Calculated properties

orthorhombic (Pca2_1) Hf0.5Zr0.5O2(001) ferroelectric capacitor with Ti-terminated TiN(111) electrodes at zero bias, 8 cation planes thick, ordered alloy, rock-salt TiN strained to fit the film, single domain, polarization counted from cubic fluorite, with Sn in place of all the outermost cations at its top interface | RPBE on r²SCAN+rVV10 geometries (remark: not checked against measurements; an interface reacted) | up-minus-down polarization difference in n-type SBH, averaged over both electrodes -0.21 eV | energy difference between polarization states (up minus down) -1.17 J m-2
wurtzite-structured AlN(0001) thin film with ruthenium (0001) top and bottom electrodes shorted together, 8 cation planes thick, hcp Ru strained to fit the film, abrupt single-domain model, with 1/3 N added for each outermost cation at its top interface | PBEsol on r²SCAN+rVV10 geometries (remark: not checked against measurements) | up-minus-down polarization difference in n-type SBH, averaged over both electrodes 0.17 eV | energy difference between polarization states (up minus down) -1.01 J m-2
short-circuited Mo(110)/wurtzite Al0.67Sc0.33N(0001)/Mo(110) capacitor, 8 cation planes thick, ordered alloy with zigzag chains of the rarer cation, bcc Mo strained to fit the film, abrupt single-domain model, with 1/3 N added for each outermost cation at its top interface | TASK on r²SCAN+rVV10 geometries (remark: not checked against measurements; an electrode reconstructed) | up-minus-down polarization difference in n-type SBH, averaged over both electrodes 0.00 eV
a shorted capacitor of tetragonal (P4mm) PbZr0.5Ti0.5O3 (001) between Al(001) electrodes, 16 cation planes thick, ending in (Zr,Ti)O2 below and PbO above, ordered alloy, fcc Al strained to fit the film, abrupt single-domain model | RPBE on r²SCAN+rVV10 geometries (remark: not checked against measurements; an electrode reconstructed; carriers spilled into the film in r2SCAN+rVV10, so barriers and fields reflect a pinned band edge, not the interface) | up-minus-down polarization difference in n-type SBH, averaged over both electrodes -0.56 eV
ferroelectric o-phase (Pca21) Hf0.5Zr0.5O2 (001) layer between two grounded Mo (110) contacts, 8 cation planes thick, ordered alloy, bcc Mo strained to fit the film, single domain, polarization counted from cubic fluorite, with Ge in place of all the outermost cations at its top interface | LDA on r²SCAN+rVV10 geometries (remark: not checked against measurements; an interface reacted) | up-minus-down polarization difference in n-type SBH, averaged over both electrodes -0.72 eV | energy difference between polarization states (up minus down) -0.30 J m-2